Simulation summary

CrB-type SrSi [Cmcm] by r²SCAN -> density 3.47 g/cm³, energy above competing phases -50 meV/atom, cohesive energy 3.78 eV/atom, states at Fermi level 0.28 per eV per atom [lab value: density = 3.47 g/cm³ (CrB type (CaSi isotype), single crystal, X-ray density)]
SrDy₂O₄ [Pnma] by PBE0 -> density 7.75 g/cm³, energy above competing phases 2 meV/atom